compound, symmetry, case, method, remark, electron affinity [eV]
IrO4Y(10-1), P2_1/c, "outermost layer half a plane of O, subsurface half a plane of O and O, from the bulk band edges", HSE06, -, 4.96
Fe2Na4O5(10-2), P2_1/c, "outermost layer O, subsurface Na2FeO, from the bulk band edges", r²SCAN+U, -, 1.75
Hg2CdS3, Cmc21, "(110) surface, ending in Hg2S2 over HgCdS2, from the bulk band edges", r²SCAN+rVV10, -, 4.90
La4O4SSe2(100), Amm2, "outermost layer half a plane of LaO, subsurface Se, from the bulk band edges", r²SCAN, -, 2.79
β-magnesium molybdate(110), -, "outermost layer O, subsurface O and Mg, from the bulk band edges", HSE06, -, 2.83
BaO8P2Si(100), C2/m, "outermost layer O, subsurface O, from the bulk band edges", HSE06, -, 2.72
Bi2CuKS4(130), Cmc2_1, "outermost layer Cu, subsurface K, from the bulk band edges", r²SCAN, -, 3.39
RhF3 (rhodium trifluoride), R-3c, "(10-11) slab, outermost layer half a plane of Rh, subsurface F, from the bulk band edges", r²SCAN, -, 5.10
Zn2SnSiAs4, I-42m, "(101) surface, ending in half a plane of Sn over As, from the bulk band edges", HSE06, -, 4.12
Ba2BiCa2SSb(112), I4mm, "outermost layer half a plane of S, subsurface Bi, from the bulk band edges", r²SCAN+rVV10, -, 3.35
NaTb(SO4)2·H2O(11-20), P3_121, "outermost layer 2 O (out of 3 O), subsurface O2H2 and NaS2O4, from the bulk band edges", HSE06, 4f levels left out, 0.98
orthorhombic perovskite barium hafnium sulfide(100), -, "outermost layer 2 S, subsurface Ba, from the bulk band edges", HSE06, -, 4.69